crystal & symmetry & system & theory & remark & result \\
\hline
Hg$_{0.633}$Ti$_{0.367}$Se & P1 & random alloy & r2SCAN+rVV10 & The cell didn't keep the structure that is given, since its atoms moved up to 3.6 Å from their sites and it was strained by 6%, so its values are those of a distorted form & heat of formation -0.56 eV per atom \\
In$_2$Te$_2$Se & Cc & substitutional N impurity at the Se site (NSe), in the growth that favours it most & r2SCAN+rVV10 with HSE06 band edges & - & defect formation energy E^f for a mid-gap Fermi level 3.82 eV \\
inverse Heusler CoFe$_2$Si(111) slab & F-43m & terminated by Fe over Si and, on the other side, terminated by Fe over Co & r2SCAN & - & average surface energy 2.56 J/m^2; mean tensile surface stress averaged over in-plane directions 1.4 N/m \\
Sc2Rh4InAl & P4/mmm & (101) surface, ending in Rh over 2 Sc and, on the other side, ending in Rh over InAl & r2SCAN & - & average surface energy 2.13 J/m^2; mean tensile surface stress averaged over in-plane directions 1.8 N/m \\
MgCa$_2$O$_3$ & P-3m1 & O vacancy (VO), site 2d at 1/3 2/3 0.85 & HSE06 & further charges may be stable & double donor level (1+/2+) above E$_v$ 2.51 eV; double donor level (1+/2+) below E$_c$ 3.22 eV; donor level (0/1+) above E$_v$ 3.85 eV; donor level (0/1+) below E$_c$ 1.88 eV \\
Bi$_2$Ag$_4$O$_5$(100) slab & Pnna & terminated by O over Ag, from the bulk band edges & r2SCAN & - & electron affinity χ 4.23 eV \\
D019 Fe$_3$Ge & P6$_3$/mmc & Fe and Ge on each other's sites, charge: 0 & r2SCAN & - & site-exchange energy for two neighboring atoms 1.61 eV \\
tetragonal ZnP$_2$(101) slab & - & terminated by Zn (out of ZnP) over P (out of ZnP) and P & r2SCAN & - & lowest empty surface level below the bottom of the conduction band 0.75 eV; azimuthally averaged tensile surface stress 0.5 N/m \\
HfGeO4 & I41/a & Al on Hf's site & HSE06 & - & triple donor level (2+/3+) above E$_v$ 1.20 eV; triple donor level (2+/3+) below E$_c$ 5.05 eV \\
ordered Mg$_{0.25}$Cd$_{0.75}$O(110) slab & P-43m & terminated by MgCdO$_2$ over O, from the bulk band edges & r2SCAN & - & IP 5.90 eV \\
InAsS3 & Pnma & In vacancy, in the growth that favours it most & r2SCAN+rVV10 with HSE06 band edges & further charges may be stable & E$_f$(q = +3, E$_F$ = E$_{VBM}$) -1.26 eV; E$_f$(q = +2, E$_F$ = E$_{VBM}$) -0.04 eV; E$_f$(q = +1, E$_F$ = E$_{VBM}$) 0.38 eV; E$_f$(q = -1, E$_F$ = E$_{VBM}$) 2.10 eV; E$_f$(q = -2, E$_F$ = E$_{VBM}$) 4.03 eV; E$_f$(q = -3, E$_F$ = E$_{VBM}$) 6.29 eV \\
In$_3$BiS$_4$ & Cc & substitutional Sn impurity at the Bi site (SnBi), in the growth that favours it most & r2SCAN+rVV10 with HSE06 band edges & - & E$_f$(q = +3, E$_F$ = E$_{VBM}$) -1.65 eV; E$_f$(q = +2, E$_F$ = E$_{VBM}$) -1.00 eV; E$_f$(q = +1, E$_F$ = E$_{VBM}$) -0.68 eV; E$_f$(q = -1, E$_F$ = E$_{VBM}$) 1.43 eV \\